Compound  Symmetry  Case  Theory  Remark  Substitution energy [eV]
Ga₆AlP₆As  R3m  silicon-for-gallium substitution (site 3 of 6), sublattice concentration 1/18  DFT (PBEsol)  -  1.40
Cu3AsS4  P-43m  Li substituting for As, 1 in 8  HSE06 hybrid DFT  -  1.29
rhombohedral Ba₂BiTaO₆  -  zirconium-for-barium substitution, sublattice concentration 1/6  HSE06 hybrid DFT  -  1.09
BaSbAs2  C2/m  In substituting for Sb, 1 in 8  PET-MAD-S 1.6 (machine-learned potential)  -  0.18
δ′-Ti2N  I41/amd  La substituting for Ti, 1 in 20  DFT (PBEsol)  -  3.35
Ta3N5  Cmcm  V substituting for Ta (site 2 of 2), 1 in 18  PET-MAD-S 1.6 (machine-learned potential)  -  1.55
GeS  Amm2  gallium-for-germanium substitution (4-fold site), sublattice concentration 1/12  HSE06 hybrid DFT  doubtful: it includes the strain energy of another functional's geometry  0.07
ScZr₉In₂  P4/mmm  magnesium-for-indium substitution, sublattice concentration 1/8  PET-OMat-S (machine-learned potential)  -  1.02
Ga₂Al₃N₃P₂  R3m  germanium-for-phosphorus substitution (next to 1 Al and 3 Ga), sublattice concentration 1/8  optB86b-vdW  doubtful: it includes the strain energy of another functional's geometry  1.45
Mg₂AgInTe₄  I4̄2m  lead-for-indium substitution, sublattice concentration 1/5  HSE06 hybrid DFT  doubtful: it includes the strain energy of another functional's geometry  1.26
BeTe  R3̄m  arsenic-for-tellurium substitution, sublattice concentration 1/26  r2SCAN+D3(BJ)  doubtful  1.02
Ga₄NAs₂Sb  I4̄  carbon-for-nitrogen substitution, sublattice concentration 1/4  DFT (PBEsol)  -  1.77
Sr2Rh2GeSi  P4mm  K substituting for Sr (next to 4 Rh and 4 Si), 1 in 8  DFT (PBEsol)  -  1.29
Ge₇SSe₂Te₄  Cm  arsenic-for-tellurium substitution (site 2 of 4), sublattice concentration 1/12  DFT (PBEsol)  doubtful: it relaxed to a cell whose proportions differ from the given one's by over 8%  0.59
Hf₃Zn₃N  Fd3̄m  lanthanum-for-hafnium substitution, sublattice concentration 1/12  rev-vdW-DF2  doubtful: it includes the strain energy of another functional's geometry  1.84
Cu3Ge  P63/mmc  Ni substituting for Cu, 1 in 18  HSE06 hybrid DFT  -  -0.24